1. Nb8Zn2C4AsP in Imm2: GGA-PBEsol theoretical bandgap 0.0 eV
2. Li4Ti4Pt4Al3Ga in I4mm: r2SCAN meta-GGA theoretical bandgap 0.0 eV
3. CrRh in P4/mmm, (110) surface, 9.2 Å thick film: HISS theoretical bandgap 0.0 eV
4. Hf2RuPdBi2 in I-42d, (010) surface, 9.0 Å film: HSE06 hybrid DFT theoretical bandgap 0.2 eV
5. Zr2Nb2C3 in R-3m: HSE06 hybrid DFT theoretical bandgap 0.0 eV
6. Bi3AsS3 in P2_1/m, (010) surface, 8.2 Å thick film: HSE06 hybrid DFT theoretical bandgap 1.0 eV
7. CaSn2 in R-3m, (11-20) surface, 6.6 Å thick film: r2SCAN meta-GGA theoretical bandgap 0.0 eV
8. Ga6NSbP2As2 in Pm: DFT-LDA theoretical bandgap 0.0 eV
9. CaY2Ag6 in P6/mmm, (10-10) surface, 14.0 Å thick film: HSE06 hybrid DFT theoretical bandgap 0.0 eV
10. Y5Bi4S in I4/m, (110) surface, 13.6 Å film: HSE06 hybrid DFT theoretical bandgap 0.0 eV
11. Ag7Al3 in P-1, (100) surface, 7.8 Å thick film: HSE06 hybrid DFT theoretical bandgap 0.0 eV
12. In4P3As in P3m1, (11-20) surface, 6.3 Å thick film: HISS theoretical bandgap 2.0 eV